Calculated properties

With r²SCAN, we obtain for the NV(0001) surface (P63/mmc, hexagonal) a surface energy of 1.20 J/m².

Calculations on CuPtS2 (I41/amd) with r2SCAN+rVV10 yield a magnetic moment of 0.00 μB per atom.

With r²SCAN, we obtain for MnMoSb2 (P21/m, monoclinic) a largest atomic moment of 3.91 μB, a magnetisation of 0.00 T, a size of the spin polarisation at Fermi level of 0.00 % and a lead of parallel spins over the best other order of -74 meV per magnetic atom.

With r²SCAN, we obtain for TiSeF8 (P21/c) a calculated least direct gap of 4.65 eV.

With r2SCAN+rVV10, we obtain for Cu3ZnO4 (P-43n) a magnetic moment of 0.00 μB per atom.

With the RPA on formation and cohesion (on r2SCAN's orbitals), we obtain for NZr3 (P6322, hexagonal) (remark: from hcp Zr) a formation energy by the RPA of -0.97 eV per atom.

With r2SCAN+U, we obtain for Au6Co9O20 (R-3m, rhombohedral) a magnetic moment of 0.49 μB per atom.

With r²SCAN, we obtain for MoO5V (P4/n, tetragonal) a shear modulus of 29 GPa and a Young's modulus of 64 GPa.

With r2SCAN+U, we obtain for FeScO3 (P63cm) a magnetic moment of 0.00 μB per atom.

Calculations on AgNi3Pd5 (I4mm, tetragonal) with GGA-PBEsol yield a formation energy of 0.02 eV per atom.

Calculations on OsSe6 (C2) with r2SCAN+rVV10 yield a calculated band gap of 0.19 eV.

Calculations on Co6TaTi (Fm-3m, cubic) with r²SCAN yield a density of 10.34 g/cm³, an energy above competing phases of 47 meV/atom, a cohesive energy of 5.23 eV/atom and a states at Fermi level of 0.86 per eV per atom.

Calculations on Ni2O (Imma) with r2SCAN+U yield a bulk modulus of 136 GPa.

Calculations on TaRe4C5 (Amm2) with r²SCAN yield a formation energy of -0.02 eV per atom.

Calculations on OSnZn3 (Pm-3m, cubic) with r2SCAN+rVV10 yield a density of 7.12 g/cm³, an energy above competing phases of 497 meV/atom, a cohesive energy of 2.44 eV/atom and a states at Fermi level of 0.33 per eV per atom.

With r2SCAN+U, we obtain for the NiO4S(112) surface (Cmcm, orthorhombic) a surface energy of 0.65 J/m².